Calculations on a Si dangling bond (backed by three Si, a model of the Pb1 centre) with added SH near the interface of SiO2/Si(001) (0.7 Å from interface 2 on the Si side) with HISS (remark: one site in one model; the site was built around H, so may be tight; a lower structure may be missing; not checked against measurements) yield a passivation reaction energy (negative if exothermic) exchanging atoms with orthorhombic S8 and H2 molecules (Fermi level at mid-gap of Si) of -1.52 eV and an energy change on passivation by H2S, giving off 1/2 H2, with the Fermi level at the centre of the silicon band gap (negative if energy is released) of -1.03 eV.